Nb₂CoPt in P4/mmm, No. 123, neutral cobalt vacancy defect (VCo), 32 atoms per supercell | GGA-PBEsol | average outward displacement of the defect's nearest neighbors: 0.006 Å | maximum host-atom displacement: 0.027 Å
Y₂AuZn in P4/mmm, No. 123, cadmium incorporated on the gold sublattice (CdAu), substitution level 1/8 | optB88-vdW | N(E) within ~0.4 eV of E_F: 0.788 states/eV per atom